Calculated properties

formula  case  method  remark  area-normalised count of contacts from film scandium to electrode platinum [per nm²]  length of the shortest contact between scandium in the film and platinum in the electrode [Å]  average contact length d_avg from scandium in the film to platinum in the electrode [Å]
a shorted capacitor of wurtzite Al0.67Sc0.33N (0001) between Pt(111) electrodes  8 cation planes thick, ordered alloy with zigzag chains of the rarer cation, fcc Pt strained to fit the film, abrupt single-domain model, with Si in place of all the outermost cations at its top interface, polarized toward the top interface, at the interface that the polarization points toward  r²SCAN+rVV10  not checked against measurements; an electrode reconstructed; the film reconstructed here  3.6  3.15  3.15